Computed values

reaction Ti(CH3CH(CH3)O)4* + H* → Ti(CH3CH(CH3)O)3* + CH3CH(CH3)OH* on N/Ti-terminated TiN(100) by optB88-vdW//rev-vdW-DF2 (remark: this method puts whole depositions too far uphill) -> ΔEr (each adsorbed species calculated separately) 1.73 eV
the reaction Ir(CH2CHCH2)* + O* → Ir* + CH2CH(CH2)O* on Ir(211) by RPBE//rev-vdW-DF2 (remark: this method puts whole depositions too far uphill) -> ΔEr (each adsorbed species calculated separately) 1.44 eV
hydrogen-passivated Si(100)-2×1 surface with one hydrogen atom on each dimer atom, etch step (*O)(*Si)(*SiH)SiH + F2(g) → (*O)(*SiH)SiHF + *SiF (F2 breaking the Si-Si back bond; O inserted in one of its back bonds), periodic slab with a lateral area of 1.18 nm² by HSE06-D3(BJ)//r²SCAN+rVV10 (remark: not checked against measurements) -> E_rxn (product minus isolated reactants) -7.42 eV
the reaction Ru(CH2CHCHCH2)(PhEt)* + O* → Ru(cyclo[C(CH2CH2)CHCHCHCHCH])(CH2CHCHCH2)* + OH* on Ru(10-15), PhEt: ethylbenzene by rev-vdW-DF2 (remark: this method puts whole depositions too far uphill; a bond is so stretched that an adsorbate may be little more than its pieces) -> ΔEr (each adsorbed species calculated separately) -0.99 eV
Al(N(CH3)2)2(Me-amd)* → Al(N(CH3)2)2* + Me-amd* on the Al/Sc-terminated Al3Sc(111) surface, Me-amd: N,N'-dimethylacetamidinate by r²SCAN+rVV10//rev-vdW-DF2 (remark: this method puts whole depositions too far uphill) -> ΔEr (each adsorbed species calculated separately) -0.30 eV
a-HfO2 with a surface OH coverage of 6.7 per nm², reaction O-H* + Ru(EtCp)2 → O-Ru(EtCp)* + EtCpH (Ru(EtCp)2 = bis(ethylcyclopentadienyl)ruthenium) at a full inhibitor layer of bis(dimethylamino)dimethylsilane (bound by SiMe2(NMe2)2 + H* → SiC4H12N* + C2H7N; 1.7 per nm²), lateral cell area: 1.19 nm² by optB88-vdW//r²SCAN+rVV10 (remark: not checked against measurements; a surface atom is drawn up, over an unknown barrier; one patch of a glass that a learned potential made; the separated products may be too high) -> overall energy change of reaction from isolated reactants to isolated products 2.79 eV
amorphous MoO3 surface bearing 4.1 OH groups per square nanometer, a model of the native oxide on Mo metal, reaction C4H9S* → C4H8 + SH* at a full inhibitor layer of butanethiol (bound by BuSH + OH* → C4H9S* + H2O; 4.1 per nm²), lateral cell area: 1.46 nm² by rev-vdW-DF2//r²SCAN+rVV10 (remark: r2SCAN+rVV10 missed its lab check on layers' densities and losses; may be too low, as electrons probably enter the slab's coarsely sampled conduction band; one patch of a glass that a learned potential made) -> reaction energy to the adsorbed products 0.99 eV, reaction energy after desorption of the gaseous product 1.57 eV, reaction energy for desorption of the gaseous product 0.58 eV
CH2OH* → HCHO* + H* on the Mo/Si-terminated (110) surface of tetragonal MoSi2 by rev-vdW-DF2 (remark: not checked against measurements) -> ΔEr (each adsorbed species calculated separately) -0.84 eV
methylated amorphous SiO2 with 2.8 Si-CH3/nm² and 1.4 OH/nm² (model of SiOCH), reaction OH* + phenol → OPh* + H2O, lateral cell area: 1.45 nm² by ωB97M-V//r²SCAN+rVV10 with a CCSD(T) cluster correction (remark: not checked against measurements; one patch of a glass that a learned potential made; the slab may have a lower form) -> reaction energy from the separated reactants to the adsorbed products -0.68 eV, overall energy change of reaction from isolated reactants to isolated products -0.40 eV, reaction energy for desorption of the gaseous product 0.28 eV
bare Mo(110) surface, reaction Ta(NtBu)(NMe2)3 → Ta(NMe2)3* + NtBu* (Ta(NtBu)(NMe2)3 = (tert-butylimido)tris(dimethylamido)tantalum), lateral cell area: 1.12 nm² by r²SCAN+rVV10 (remark: not checked against measurements) -> ΔE_rxn (separated reactants → adsorbed products, surface annealed) -4.83 eV
decomposition of surface-bound Al(C2H5)2Cl to surface-bound Al(C2H5)Cl and C2H5 on aluminum-terminated Al3Ta(110) by RPBE//rev-vdW-DF2 (remark: this method puts whole depositions too far uphill) -> ΔEr (each adsorbed species calculated separately) 0.00 eV
scission of H2O* into OH* and H* on Si-terminated MnP-type RhSi(011) (cell axes ordered b < a < c) by r²SCAN+rVV10//rev-vdW-DF2 (remark: not checked against measurements) -> ΔEr (each adsorbed species calculated separately) -0.95 eV
the reaction Co(CH2CHCH2)(CO)* → Co(CH2CHCH2)* + CO* on Si-terminated CoSi2(111) by rev-vdW-DF2 (remark: this method puts whole depositions too far uphill) -> ΔEr (each adsorbed species calculated separately) -0.35 eV
the reaction Ta(N(CH3)2)* → Ta* + N(CH3)2* on N-terminated ε-TaN(10-11) by rev-vdW-DF2 (remark: this method puts whole depositions too far uphill) -> ΔEr (each adsorbed species calculated separately) 0.39 eV
a-Ta2O5 with a surface OH coverage of 4.7 per nm², reaction MoCl5 → MoCl4* + Cl* at a full inhibitor layer of acetic acid (bound by AcOH + OH* → C2H3O2* + H2O; 3.9 per nm²), less one molecule per cell,, lateral cell area: 1.27 nm² by r²SCAN+rVV10 (remark: not checked against measurements; in the adsorbed product the ligand only bridges to the surface; one patch of a glass that a learned potential made; the slab has a lower form) -> reaction energy from the separated reactants to the adsorbed products -1.12 eV
otherwise H-covered Si(001)-2×1, with its top three layers of Ge, reaction Cl* + H* → HCl(g) (recombinative desorption) at the two atoms of one dimer (Ge-Cl and Ge-H), 2.36 nm² cell by HSE06-D3(BJ)//r²SCAN+rVV10 (remark: not checked against measurements) -> energy change of reaction, final state = separated products 2.08 eV, reaction energy to the adsorbed products, before desorption 1.74 eV, energy cost of desorbing the gaseous product from the surface 0.34 eV
a-Al2O3 with a surface OH coverage of 7.2 per nm², reaction Mo(C6H6)2 → Mo(C6H6)* + C6H6 at a full inhibitor layer of bis(dimethylamino)dimethylsilane (bound by SiMe2(NMe2)2 + H* → SiC4H12N* + C2H7N; 1.8 per nm²), lateral cell area: 1.11 nm² by r²SCAN+rVV10 (remark: not checked against measurements; a structure isn't fully relaxed; one patch of a glass that a learned potential made; the slab has a lower form) -> overall energy change of reaction from isolated reactants to isolated products 2.08 eV
β-Si3N4(0001) substrate with reactive-site densities of 6.0 NH2/nm² and 6.0 NH/nm², reaction N-H* + B2H6 → N-B2H5* + H2 (first ligand exchange), 1.50 nm² slab cell by ωB97M-V//r²SCAN+rVV10 with a CCSD(T) cluster correction (remark: not checked against measurements; other bonds change too) -> reaction energy after desorption of the gaseous product, relative to the separated reactants -0.65 eV, reaction energy from separated reactants to adsorbed products, before desorption -0.72 eV, energy cost of desorbing the gaseous product from the surface 0.07 eV
amorphous SiO2 with one OH group per six Si atoms (Si36O75H6 model), reaction Si-O + H2O → Si-OH + H-O of one molecule with one Si-O bond, for one 1.63 Å Si–O bond chosen for its low-energy transition state, attacked Si coordinated by 4 O, leaving O by 2 Si, Si–O–Si angle 138° by rev-vdW-DF2 on r²SCAN+rVV10 geometries (remark: the same calculation in r2SCAN+rVV10 missed its lab check on reaction energies; the glass is a bond-switching model) -> energy of reaction from the separated gas molecule and glass, negative when energetically favored -0.12 eV
amorphous SiCN:H with a hydrogen content of 39 at.% (simulation cell Si36N22C28H54), reaction Si-H + H2O → Si-OH + H2 of one molecule with one Si-H bond, minimum encountered when sampling such bonds by PBE0-D3(BJ) on r²SCAN+rVV10 geometries (remark: the same calculation in r2SCAN+rVV10 missed its lab check on reaction energies; the glass is a bond-switching model) -> final-state energy relative to the free reactant molecule and pristine glass (by-product in the gas phase, negative if exoergic) -1.13 eV
AlH(CH3)Cl* → AlHCl* + CH3* on Al-terminated θ-CuAl2(001) by r²SCAN+rVV10//rev-vdW-DF2 (remark: this method puts whole depositions too far uphill) -> ΔEr (each adsorbed species calculated separately) 0.38 eV
dissociation of adsorbed CH3C(CH2)N into adsorbed CH3C(CH)N and H on Co(0001) by RPBE//rev-vdW-DF2 (remark: not checked against measurements) -> ΔEr (each adsorbed species calculated separately) 0.08 eV
CN(a) → C(a) + N(a) step on a RuAl(100) slab with Al termination by RPBE//rev-vdW-DF2 (remark: not checked against measurements) -> ΔEr (each adsorbed species calculated separately) 1.01 eV
Langmuir–Hinshelwood step NH* + O* → OH* + N* on Si-terminated Mo3Si(110) by optB88-vdW//rev-vdW-DF2 (remark: not checked against measurements) -> ΔEr (each adsorbed species calculated separately) 0.72 eV